DFT results

We ran r2SCAN+rVV10 on a surface Ru atom (bonded to O and 9 Ru, and to 2 Si of the adsorbate; 1.2 Å below the adsorbate-free surface's top heavy atom) beside reacted Si2H6 (split into 2 × SiH2 (on O and Ru) and 2 × H (on Ru)) on Ru(0001), with a quarter layer of O in hcp hollows (2×2) (coverage 0.99 per nm²) (remark: other products may be lower) and found that its d(Ru–O) is 2.35 Å, its min. Ru-Ru bond distance is 2.55 Å, its maximum Ru–Ru bond length is 2.83 Å and its r(Ru_surf–Si_ads) is 2.72 Å.